Calculated properties

1. (100)-oriented YCo₂In surface (space group Pmma), terminated by half a plane of Co, with YCoIn beneath: DFT-r2SCAN displacement of surface cobalt atoms away from the middle of the slab -0.20 Å